SrCaPd₂In₄ (Amm2, no. 38) / r2SCAN meta-GGA / elastic constant (C44): 24.1 GPa / elastic constant (C55): 27.9 GPa / elastic constant (C66): 51.1 GPa
TiPdGe (Pnma, no. 62) / r2SCAN meta-GGA / elastic constant (C11): 231 GPa / elastic constant (C12): 128 GPa / elastic constant (C13): 102 GPa / elastic constant (C22): 237 GPa / elastic constant (C23): 134 GPa / elastic constant (C33): 296 GPa
La3NiAlS7 (P63) / r2SCAN meta-GGA / elastic constant (C11): 107 GPa / elastic constant (C12): 35.0 GPa / elastic constant (C13): 48.9 GPa / elastic constant (C33): 62.5 GPa / elastic constant (C44): 35.6 GPa
LiGeF₅ (C2/c, no. 15) / r2SCAN meta-GGA / elastic constant (C44): 13.7 GPa / elastic constant (C55): 35.7 GPa / elastic constant (C66): 9.2 GPa / elastic constant (C15): 0.3 GPa / elastic constant (C25): 9.6 GPa / elastic constant (C35): -29.8 GPa
BaCuFeF7 (Cc) / r²SCAN+U / elastic constant (C46): 2.4 GPa
Mg₄Ga₅ (C2/m, no. 12) / r2SCAN meta-GGA / elastic constant (C44): 23.9 GPa / elastic constant (C55): 25.6 GPa / elastic constant (C66): 21.9 GPa / elastic constant (C15): -5.1 GPa / elastic constant (C25): 8.9 GPa / elastic constant (C35): 4.5 GPa
Ca4PBr5 (C2/m) / r²SCAN+rVV10 / elastic constant (C44): 18.5 GPa / elastic constant (C55): 10.0 GPa / elastic constant (C66): 15.6 GPa / elastic constant (C15): 2.5 GPa / elastic constant (C25): -2.0 GPa / elastic constant (C35): -5.3 GPa
CrAs₄ (C2/c, no. 15) / r2SCAN meta-GGA / elastic constant (C44): 28.3 GPa / elastic constant (C55): 44.7 GPa / elastic constant (C66): 72.2 GPa / elastic constant (C15): 3.2 GPa / elastic constant (C25): -4.7 GPa / elastic constant (C35): 16.2 GPa